We ran r²SCAN on tetragonal Ca2LaIn9 (space group P4/mmm) and found that its resistivity times mean free path along worst axis is 14.7 ×10⁻¹⁶ Ω m².
When tetragonal CuZnSi4O10 (space group P4/ncc) is calculated with r2SCAN+U, the energy above hull is 66 meV/atom and the density is 3.54 g/cm³.
We ran r²SCAN on monoclinic V6Al2Sn (space group C2/m) and found that its bulk modulus is 112 GPa.
We ran r2SCAN shifted to the HSE06 gap on tetragonal BaCaSc2F10 (space group I4/mmm) and found that its refractive index at long wavelengths is 1.56, its electronic permittivity is 2.45, its refractive index at 589 nm is 1.57, its birefringence at long wavelengths is 0.025, its birefringence at 589 nm is 0.026 and its Abbe number is 87.